First-principles data

Q: What does optPBE-vdW give for KZnSb(11-20) in P-6m2 (6.7 Å thick film)?
A: The ionisation energy is 3.91 eV.

Task: estimate the r²SCAN+D3(BJ) result for a nanosheet of InGa3Te2Se2 in Cm (1-layer slab) (remark: doubtful).
Answer: ionisation energy 5.47 eV

Task: estimate the HISS result for the (110) surface of NbCoGe in F-43m (10.0 Å film).
Answer: ionisation energy 4.46 eV

Q: What does DFT (PBEsol) give for the (001) surface of Sc2MoO6 in P42/mnm (4.6 Å film)?
A: The ionisation energy is 4.49 eV.